[HSE06 on r²SCAN+rVV10 geometries] tetragonal P42/nmc ZrO2 with Ti substituting 12.5% of the cations, epitaxially strained to the (111) plane of the polar phase at 0% biaxial strain, in its own lowest-energy orientation, single Zr28Ti4O64 SQS (remark: not checked against measurements): highest filled level relative to the polar Pca21 film's (aligned at the anions) = -0.12 eV, lowest empty level relative to the polar Pca21 film's (aligned at the anions) = 0.13 eV